compound & case & functional & remark & segregation energy from the film's middle (negative if favorable) [eV per Hf] \\
\hline
free-standing fluorite (Fm-3m) CeO2(111) slab with 6 cation layers & 1×2 cell, bare, doped with 1 Hf for Ce per 102 Å² cell, dopants in the outermost cation layer & r2SCAN on r2SCAN+rVV10 geometries & the same calculation in r2SCAN+rVV10 missed its lab check & 0.149 \\